Calculations on Si-substituted Pca2₁ Hf0.5Zr0.5O2, 6.25% of cation sites (epitaxially strained to the (111) plane of the polar phase at 0% biaxial strain, in its own lowest-energy orientation, single Hf15Zr15Si2O64 SQS) with r2SCAN (remark: not checked against measurements) yield a shortest edge of the pseudocubic cell of 5.042 Å, a middle edge of the pseudocubic cell of 5.055 Å and a longest edge of the pseudocubic cell of 5.298 Å. Calculations on Ce-substituted Pca2₁ ZrO2, 6.25% of cation sites (epitaxially strained to the (001) plane of the polar phase at -2% biaxial strain, in its own lowest-energy orientation, single Zr30Ce2O64 SQS) with r2SCAN (remark: not checked against measurements) yield a shortest edge of the pseudocubic cell of 4.997 Å, a middle edge of the pseudocubic cell of 5.199 Å and a longest edge of the pseudocubic cell of 5.326 Å. Calculations on antipolar orthorhombic Hf0.5Zr0.5O2 (Pbca) with 9.38% N substitution on the anion sublattice and 4.69% compensating vacancies on the O sublattice (σ = 0, single SQS configuration, Hf16Zr16O55N6) with r2SCAN (remark: not checked against measurements) yield a shortest edge of the pseudocubic cell of 5.058 Å, a middle edge of the pseudocubic cell of 5.132 Å and a longest edge of the pseudocubic cell of 5.201 Å. Calculations on antipolar o-ZrO2 (Pbca) with 18.8% Sb cation substitution compensated by 4.69% vacancies on the O sublattice (σ = 0, single SQS configuration, Zr26Sb6O61) with r²SCAN+rVV10 (remark: not checked against measurements; a more distorted form of the stress-free antipolar phase is lower) yield a shortest edge of the pseudocubic cell of 5.090 Å, a middle edge of the pseudocubic cell of 5.133 Å and a longest edge of the pseudocubic cell of 5.294 Å. With LDA, we obtain for In-doped m-HfO2 (P21/c), 6.25 cat% In, with 1.56% compensating O vacancies (epitaxially strained to the (111) plane of the polar phase at -2% biaxial strain, in its own lowest-energy orientation, single Hf30In2O63 SQS) (remark: not checked against measurements; the monoclinic phase is strongly distorted) a shortest edge of the pseudocubic cell of 4.987 Å, a middle edge of the pseudocubic cell of 5.102 Å and a longest edge of the pseudocubic cell of 5.286 Å. Calculations on antipolar orthorhombic (Pbca) HfO2 with Ni on 3.12% of the cation sites and compensating vacancies on 1.56% of the O sites (stress-free, one quasi-random Hf31NiO63 cell) with r2SCAN (remark: not checked against measurements) yield a shortest edge of the pseudocubic cell of 5.002 Å, a middle edge of the pseudocubic cell of 5.074 Å and a longest edge of the pseudocubic cell of 5.224 Å. Calculations on antipolar o-Hf0.5Zr0.5O2 (Pbca) with 12.5% Bi cation substitution compensated by 3.12% vacancies on the O sublattice (σ = 0, single SQS configuration, Hf14Zr14Bi4O62) with LDA (remark: not checked against measurements) yield a shortest edge of the pseudocubic cell of 5.022 Å, a middle edge of the pseudocubic cell of 5.089 Å and a longest edge of the pseudocubic cell of 5.229 Å. With PBEsol, we obtain for Be-doped m-ZrO2 (P21/c), 3.12 cat% Be, with 1.56% compensating O vacancies (epitaxially strained to the (001) plane of the polar phase at -2% biaxial strain, in its own lowest-energy orientation, single Zr31BeO63 SQS) (remark: not checked against measurements) a shortest edge of the pseudocubic cell of 4.967 Å, a middle edge of the pseudocubic cell of 5.148 Å and a longest edge of the pseudocubic cell of 5.366 Å.